Simulation summary

## perovskite gadolinium scandium oxide, uniaxially strained by -1.5% along [100]
PBE results
remark: doubtful
CBM effective mass: 4.27 m_e

## Ba2TiSnO6 [P4/mmm], at 16 GPa
PBEsol results
remark: doubtful
CBM effective mass: 2.72 m_e

## ZrSi5N8 [Pm]
GFN1-xTB (tight binding) results
remark: doubtful
CBM effective mass: 4.71 m_e

## Ba₂OI₂ [Cmmm, #65]
PBE results
CBM effective mass: 0.61 m_e